Compound & Method & Minimum bond length from adsorbed-species nitrogen to surface platinum [Å] & N–N bond length in the adsorbate [Å] & N-O bond length of the adsorbed species [Å] \\
\hline
N2O adsorbed on Pt(111) & rev-vdW-DF2 & 2.19 & 1.14 & 1.18 \\